{"compound": "β-Si3N4(0001) slab terminated by 6.0 NH2 and 6.0 NH per square nanometer of surface", "system": "surface N atom (bonded to H and Si, and to Si of the adsorbate; donating an H bond to N; level with the adsorbate-free surface's top heavy atom) beside the adsorbed product of the step N-SiCl3* + NH3 → N-SiCl2(NH2)* + HCl (earlier: SiCl4 binds at N-H and loses Cl as HCl), coverage 0.67 × 10¹⁴ cm⁻²", "method": "r²SCAN+rVV10", "remark": "the product may have lower forms", "N-H bond distance [Å]": 1.03, "N-Si bond distance [Å]": 1.73, "N(surface)-Si(adsorbate) bond distance [Å]": 1.68, "H···N distance as donor D in D–H···N [Å]": 1.89}
{"compound": "OH-terminated amorphous SiO2 (4.1 OH nm⁻²)", "system": "N atom (in C8H25N4Sn; bonded to H, 2 C and Sn) of reacted Sn(NMe2)4 (turned into C8H25N4Sn (with H from the slab, on O)), coverage 0.69 × 10¹⁴ cm⁻²", "method": "r²SCAN+rVV10", "remark": "one small patch, and a learned potential made the glass; the surface is metastable, as it has a lower form; other products may be lower", "N-H bond distance [Å]": 1.02, "length of the shortest nitrogen–carbon bond [Å]": 1.47, "max. N-C bond distance [Å]": 1.48, "N-Sn bond distance [Å]": 2.39, "vertical offset Δz from the highest non-H atom of the pre-adsorption surface [Å]": 0.8}
{"compound": "bare AlN(10-10)", "system": "surface N atom (bonded to H and 3 Al; level with the adsorbate-free surface's top heavy atom) beside reacted iPrOH (split into C3H7O (on Al) and H (on N)), coverage 1.08 per nm²", "method": "r²SCAN+rVV10", "remark": "other products may be lower", "N-H bond distance [Å]": 1.02, "length of the shortest nitrogen–aluminum bond [Å]": 1.87, "max. N-Al bond distance [Å]": 1.92}